Computed values

Calculations on adsorbed HfF₄ on a dried amorphous SiO₂ surface having strained, exposed Si atoms and 1.4 free OH groups per nm² (adsorbed as the whole molecule, 0.69 per square nanometre) with r2SCAN+rVV10 (remark: partly dissociated, with a bond stretched by over 18%; one small patch, and a learned potential made the glass; the surface is metastable, as it has a lower form; at best metastable, as a reacted form is lower in r2SCAN+rVV10) yield a shortest Hf_ads–O_surf bond distance of 2.21 Å, a shortest F_ads–Si_surf bond distance of 1.67 Å and a largest Δd(Hf-F) on adsorption of 0.444 Å.

Calculations on a Ga atom (bonded to 4 O at 1.81 to 1.91 Å) (the higher in coupling of 2 such) in underdense amorphous InGaZnO₄ of density 4.75 g/cm³ (sample 2, generated by quenching, no defect introduced) with r2SCAN with semicore states (remark: such values missed their lab check; a learned potential made the glass) yield a quadrupole interaction constant C_Q of the ⁷¹Ga nucleus of 19.3 MHz.

With HSE06 ΔSCF on r2SCAN+rVV10 geometries, we obtain for a Cl atom (in Cl3Hf; bonded to Hf, and to Hf of the surface; Cl-Hf 2.58 Å, Cl-surface Hf 2.73 Å) of the adsorbed product of the step O-H* + HfCl4 → O-HfCl3* + HCl on hydroxylated monoclinic HfO2(-111), with 2.3 terminal OH and 2.3 bridging OH per nm² (coverage 0.76 per nm²) (remark: its lab check passed, but had no case like this; the product may have lower forms) a binding energy Eb of the chlorine 2p3/2 level with respect to the vacuum level of the surface without adsorbates (calibrated to one measured line) of 203.59 eV.

With rev-vdW-DF2, we obtain for Ru(101̄5) with adsorbed CHCHC(CCH)CHC a smallest bond length between C of the adsorbate and Ru of the surface of 1.99 Å and a maximum C-C bond length within the adsorbate of 1.47 Å.